{"formula": "free-standing (110) slab of tetragonal (P42/nmc) HfO₂ with 6 cation layers", "case": "indices referred to a 3.6 × 3.6 × 5.2 Å cell, 1 × (2 N substituting for 3 O) per 26 Å² surface cell on each side", "xc": "r²SCAN+rVV10", "remark": "not checked against measurements", "bulk energy of the parent phase with respect to monoclinic P21/c bulk [meV per cation]": 127.8}
{"formula": "free-standing (101) slab of tetragonal (P42/nmc) Hf₀.₅Zr₀.₅O₂ with 3 cation layers", "case": "4 H₂O adsorbed on each side of the slab per 45 Å² cell, Hf and Zr on alternating planes, indexed to a 3.6 × 3.6 × 5.2 Å bulk cell", "xc": "r²SCAN+rVV10", "remark": "not checked against measurements", "bulk energy of the parent phase with respect to monoclinic P21/c bulk [meV per cation]": 94.9}
{"formula": "a free-standing (111) film of 5 cation layers cut from non-polar orthorhombic (Pbcn) ZrO2", "case": "indexed on a 5.0 × 5.6 × 5.2 Å cell, with 4 H2O taken up on each face per 48 Å² cell", "xc": "r²SCAN+rVV10", "remark": "not checked against measurements", "bulk energy of the parent phase with respect to monoclinic P21/c bulk [meV per cation]": 142.5}